DFT results

KSrBi (P4/nmm) by SG4 -> maximum phonon frequency at Γ (simulation cell) 145.9 cm-1
ZnGa2SiP4 (I-42m) by DFT (LDA) -> maximum phonon frequency at Γ (simulation cell) 476.0 cm-1
Cs2TeI3Cl3 (Fmm2) by DFT-PBEsol -> maximum phonon frequency at Γ (simulation cell) 248.2 cm-1
CuGa2AsS2 (I-4m2) by DFT-r2SCAN -> maximum phonon frequency at Γ (simulation cell) 349.4 cm-1
K2Li2STe (P4mm) by DFT-r2SCAN -> maximum phonon frequency at Γ (simulation cell) 402.5 cm-1
CuPtCd4 (P4/mmm) by PET-OMAD-S (machine-learned potential) -> maximum phonon frequency at Γ (simulation cell) 171.9 cm-1, excess enthalpy over a mechanical mixture of Fm-3m PtCd2 and Fm-3m CuCd2 5.428 meV/atom
H2InI3Br2 (P1) by HSE06+D3(BJ) -> maximum phonon frequency at Γ (simulation cell) 2125 cm-1, excess enthalpy over a mechanical mixture of P1 H2InI5 and P1 H2InBr5 8.629 meV/atom
Y2In2Se5S (Cm) by HSE06+D3(BJ) -> maximum phonon frequency at Γ (simulation cell) 301.8 cm-1, excess enthalpy over a mechanical mixture of P3m1 YInSe3 and P3m1 YInS3 23.91 meV/atom
ZnAt2 (C2/c) by PET-MAD-S 1.6+D3(BJ) (machine-learned potential) -> maximum phonon frequency at Γ (simulation cell) 179.3 cm-1
ZrTiV2O8 (P1) by DFT-r2SCAN -> maximum phonon frequency at Γ (simulation cell) 785.6 cm-1, highest spin magnetic moment among all atomic sites 0.849 Bohr magnetons, excess enthalpy over a mechanical mixture of Pc ZrVO4 and Pc TiVO4 16.82 meV/atom
ScZn2SbS3O3 (P1) by DFT-r2SCAN -> maximum phonon frequency at Γ (simulation cell) 583.8 cm-1
InZr2N3 (C2/m) by PET-OMat-S (machine-learned potential) -> maximum phonon frequency at Γ (simulation cell) 557.4 cm-1
SrAl2B2O7 (R32) by DFT-PBEsol -> maximum phonon frequency at Γ (simulation cell) 1273 cm-1
Be3ZnSe4 (P-43m) by DFT-PBEsol -> maximum phonon frequency at Γ (simulation cell) 554.3 cm-1, excess enthalpy over a mechanical mixture of F-43m ZnSe and F-43m BeSe 23.21 meV/atom
CsNaLiF3 (I4mm) by DFT-PBEsol -> maximum phonon frequency at Γ (simulation cell) 447.8 cm-1
WAlSe3S (Amm2) by DFT-r2SCAN -> maximum phonon frequency at Γ (simulation cell) 392.6 cm-1
BeZnHg4TeSe5 (Cm) by DFT-r2SCAN -> maximum phonon frequency at Γ (simulation cell) 431.7 cm-1, excess enthalpy over a mechanical mixture of Cm Be2Hg4TeSe5 and Cm Zn2Hg4TeSe5 7.898 meV/atom
BaMnSO (P2_1/m) by DFT-HSE06 -> maximum phonon frequency at Γ (simulation cell) 645.9 cm-1
VGaF3 (Pm-3m) by SevenNet-0 (machine-learned potential) -> maximum phonon frequency at Γ (simulation cell) 391.0 cm-1
rock-salt SrO (Fm-3m) by DFT-r2SCAN -> maximum phonon frequency at Γ (simulation cell) 318.3 cm-1
Y2NaAgS4 (Pm) by DFT-PBEsol -> maximum phonon frequency at Γ (simulation cell) 312.4 cm-1
BaZrAu2Ga2 (Amm2) by SevenNet-l3i5 (machine-learned potential) -> maximum phonon frequency at Γ (simulation cell) 176.1 cm-1
TiAlMoNi (Cmm2) by EAM (force field) -> maximum phonon frequency at Γ (simulation cell) 279.1 cm-1
Ag2HgSnSe4 (I-42m) by DFT-r2SCAN -> maximum phonon frequency at Γ (simulation cell) 225.5 cm-1